Calculated properties

transition-state theory on optB88-vdW//r2SCAN+rVV10 (no better than guessing on published processes) predicts that the initial uptake of MoOCl4 after the inhibitor butanethiol (100 Pa; a full layer wherever it stays) on uncovered TiN(100) compared with amorphous SiO2 having an OH density of 4.1 nm⁻² (at 10 Pa precursor) (remark: r2SCAN+rVV10 missed its lab check on sticking probabilities; first steps on ideal surfaces, not a film's selectivity; one patch of a glass that a learned potential made; the limits are for a further step that takes 1 s or no time; the slab has a lower form; this approach missed its lab check on selectivity; uptake on TiN(100) is rough) has a lower limit of log10(uptake rate on TiN(100) / uptake rate on SiO2) at 250 °C of -20.0, a lower limit of log10(uptake rate on TiN(100) / uptake rate on SiO2) at 400 °C of -18.4, a lower limit of log10(uptake rate on TiN(100) / uptake rate on SiO2) at 550 °C of -17.5, an upper bound on log10(r_TiN(100)/r_SiO2) at 250 °C of -14.4, an upper bound on log10(r_TiN(100)/r_SiO2) at 400 °C of -11.5 and an upper bound on log10(r_TiN(100)/r_SiO2) at 550 °C of -9.5.